Calculated properties

Within LAK on r²SCAN geometries, InGaZnO$_4$ (space group R3m) doped with 1.4×10²¹ cm⁻³ Se on 11.1% of the Ga sites (crystal with Ga and Zn in separate layers, periodic array of neutral dopants, at the undoped r2SCAN lattice, site symmetry m, no spin-orbit coupling) (remark: not checked against measurements; another form is close in energy, and other methods may prefer it) is found to have a share of the conduction band edge on Se of 2.7 % and a spin splitting of the conduction band edge (minority minus majority) of 0.023 eV.